Simulation summary

K$_{2}$Se$_{5}$ [#12], pressure: 1 GPa; HSE06; average volume per atom 28.2 Å^3/atom
CoGeMn [#194], uniaxial ε_[11$\bar{2}$0] = -2.25%, ε$_{⊥}$ = 0; SOGGA; magnetic moment 0.92 μB/atom [observed: unstrained CoGeMn (Ni2In type, P63/mmc): saturation moment per atom = 0.92 μB]